Computed values

Task: estimate the r²SCAN result for a (110) slab of Au3Sm3Sb4 (space group No. 220).
Answer: r2SCAN energy change on adsorption of NH3 without dissociation -1.24 eV

Task: estimate the r²SCAN result for a (110) slab of La11Se8S8 (space group No. 81).
Answer: r2SCAN energy change on adsorption of NH3 without dissociation -1.03 eV

Task: estimate the r²SCAN result for the (010) surface of Ba6ZnSnO2 (space group Pmma).
Answer: r2SCAN energy change on adsorption of NH3 without dissociation -0.58 eV

Q: What does r²SCAN give for a (201) slab of Hf3UC4 (space group No. 47)?
A: The r2SCAN energy change on adsorption of NH3 without dissociation is -0.87 eV.

Q: What does r²SCAN give for a (100) slab of TlNi4Ho (space group No. 216)?
A: The r2SCAN energy change on adsorption of NH3 without dissociation is -1.05 eV.

Task: estimate the r²SCAN result for a (0001) slab of Co11Sc3B4 (space group No. 191).
Answer: r2SCAN energy change on adsorption of NH3 without dissociation -0.65 eV

Task: estimate the r²SCAN result for a (01-18) slab of Th4Ge3Bi (space group No. 166).
Answer: r2SCAN energy change on adsorption of NH3 without dissociation -1.11 eV

Q: What does r²SCAN give for a (10-10) slab of Sc2CO (space group No. 187)?
A: The r2SCAN energy change on adsorption of NH3 without dissociation is -1.10 eV.

Task: estimate the r²SCAN result for a (301) slab of Ga2Y10TeS7 (space group No. 6).
Answer: r2SCAN energy change on adsorption of NH3 without dissociation -1.01 eV

Task: estimate the r²SCAN result for a (-121) slab of La5NSe4 (space group No. 2).
Answer: r2SCAN energy change on adsorption of NH3 without dissociation -0.78 eV

Task: estimate the r²SCAN result for a (10-10) slab of Mo9Se11 (space group No. 176).
Answer: r2SCAN energy change on adsorption of NH3 without dissociation -1.35 eV

Q: What does r²SCAN give for the (01-12) surface of Y5GaTe4 (space group R-3m)?
A: The r2SCAN energy change on adsorption of NH3 without dissociation is -1.24 eV.

Q: What does r²SCAN give for a (100) slab of Al4BeAs4Te (space group No. 44)?
A: The r2SCAN energy change on adsorption of NH3 without dissociation is -1.68 eV.

Q: What does r²SCAN give for the (102) surface of ThCuGeN (space group P4/nmm)?
A: The r2SCAN energy change on adsorption of NH3 without dissociation is -0.92 eV.

Q: What does r²SCAN give for a (10-14) slab of Zr2CO (space group No. 166)?
A: The r2SCAN energy change on adsorption of NH3 without dissociation is -1.02 eV.

Q: What does r²SCAN give for a (11-20) slab of Sc2NSe (space group No. 166)?
A: The r2SCAN energy change on adsorption of NH3 without dissociation is -1.18 eV.

Q: What does r²SCAN give for a (111) slab of HfSi (space group No. 63)?
A: The r2SCAN energy change on adsorption of NH3 without dissociation is -1.09 eV.

Task: estimate the r²SCAN result for a (10-10) slab of NiAs-type TiAs.
Answer: r2SCAN energy change on adsorption of NH3 without dissociation -1.18 eV

Q: What does r²SCAN give for a (10-1) slab of Sc6NiS5 (space group No. 12)?
A: The r2SCAN energy change on adsorption of NH3 without dissociation is -0.98 eV.

Q: What does r²SCAN give for a (310) slab of Y5SiTe4 (space group No. 87)?
A: The r2SCAN energy change on adsorption of NH3 without dissociation is -1.03 eV.

Task: estimate the r²SCAN result for a (0001) slab of ZrMg22Li3Ge13 (space group No. 146).
Answer: r2SCAN energy change on adsorption of NH3 without dissociation -1.54 eV

Q: What does r²SCAN give for a (01-18) slab of Bi2ZrSc (space group No. 166)?
A: The r2SCAN energy change on adsorption of NH3 without dissociation is -1.36 eV.

Q: What does r²SCAN give for a (101) slab of Sn2CoPr (space group No. 11)?
A: The r2SCAN energy change on adsorption of NH3 without dissociation is -0.89 eV.

Q: What does r²SCAN give for a (110) slab of InZrCo2 (space group No. 225)?
A: The r2SCAN energy change on adsorption of NH3 without dissociation is -1.16 eV.

Q: What does r²SCAN give for a (111) slab of CaB6 (space group No. 221)?
A: The r2SCAN energy change on adsorption of NH3 without dissociation is -0.87 eV.

Q: What does r²SCAN give for the (001) surface of Nd11Se8S8 (space group P-4)?
A: The r2SCAN energy change on adsorption of NH3 without dissociation is -1.00 eV.

Task: estimate the r²SCAN result for the (100) surface of orthorhombic LaTiO3 (space group Pnma).
Answer: r2SCAN energy change on adsorption of NH3 without dissociation -0.81 eV

Q: What does r²SCAN give for the (100) surface of UZr3C4 (space group I4/mmm)?
A: The r2SCAN energy change on adsorption of NH3 without dissociation is -0.88 eV.

Q: What does r²SCAN give for a (001) slab of TiSrN2 (space group No. 129)?
A: The r2SCAN energy change on adsorption of NH3 without dissociation is -0.60 eV.

Q: What does r²SCAN give for a (001) slab of TaHf4N4H (space group No. 87)?
A: The r2SCAN energy change on adsorption of NH3 without dissociation is -1.05 eV.

Q: What does r²SCAN give for a (100) slab of BiLa4As3 (space group No. 139)?
A: The r2SCAN energy change on adsorption of NH3 without dissociation is -0.80 eV.

Task: estimate the r²SCAN result for a (010) slab of MnZnO2 (space group No. 33).
Answer: r2SCAN energy change on adsorption of NH3 without dissociation -1.25 eV